Computed values

[r²SCAN] Sc3Se (space group Pnma): maximum local magnetic moment = 0.24 μB, volume magnetization μ_0M = 0.00 T, absolute spin polarisation at the Fermi level = 0.00 %, energy advantage of parallel spin alignment over the best alternative arrangement = -18 meV per magnetic atom